r2SCAN gives tetragonal Zn3V(111) surface (P4/mmm) (outermost layer Zn3V, subsurface Zn3V) a scalar surface stress ½ Tr f (positive if tensile) of 0.7 N/m. r2SCAN+rVV10 with HSE06 band edges predicts that a neodymium substitutional on gallium in monoclinic GaPoBr (P21/c) (remark: 4f levels left out) has a (+/0) level relative to the valence band maximum of 0.22 eV and a donor ionization energy (+/0) of 1.98 eV. HSE06 gives a nitrogen substitutional on oxygen in tetragonal CuLaOSe (P4/nmm) an acceptor ionization energy (0/-) of 0.04 eV and a (0/-) level's depth below the conduction band minimum of 2.68 eV. RPA+ on HSE06's orbitals predicts that a neutral vacant iodine site in rocksalt NaI (q=0, unpaired electrons: 1) (remark: this method missed its lab check) has a formation energy relative to ½ I2(g) of 4.18 eV. r2SCAN predicts that a barium substitutional on hafnium complexed with a strontium substitutional on hafnium in monoclinic HfO2 has a (2-/4-) level relative to the valence band maximum of 1.35 eV. HSE06 gives monoclinic YLuO3(110) surface (C2) (outermost layer YO3, subsurface Lu3O3, from the bulk band edges) an EA of 0.4 eV. r2SCAN+rVV10 gives a neutral vacant arsenic site in monoclinic Sn2Cd2SbAs3 (C2) (2b site (0, 0.24, 0.5), under As-rich conditions) a formation energy E_f of 1.6 eV. r2SCAN with HSE06 band edges predicts that K on Ba's site in BaNdGaO4 (P212121) (remark: 4f levels left out) has an acceptor ionization energy (0/-) of 0.91 eV and a (0/-) level's depth below the conduction band minimum of 4.57 eV. r2SCAN with HSE06 band edges gives hydrogen in an interstitial position in monoclinic BiIr2Ti2As (Pm) (at the defect's most favorable μ limit) a defect formation energy at the valence band maximum (q = +1) of 0.79 eV, a defect formation energy at the valence band maximum (q = -1) of 2.81 eV, a defect formation energy at the valence band maximum (q = -2) of 4.19 eV and a defect formation energy at the valence band maximum (q = -3) of 6.12 eV. r2SCAN predicts that a neutral vacant strontium site in monoclinic TaInSr2O6 (C2/m) (strontium-rich environment) has a change in net magnetic moment of 0.0 μB. HSE06 predicts that lithium hopping between interstitial positions in corundum Al2O3 (R-3c) (q=+1) has an energy barrier for migration within the (0 0 1) plane of 2.50 eV. r2SCAN+rVV10 with HSE06 band edges gives a zirconium substitutional on yttrium in orthorhombic CuYCaTeSe2 (Cmcm) (at the defect's most favorable μ limit) (remark: further charges may be stable) a ΔHf (EF = E_VBM + Eg/2) of 0.84 eV.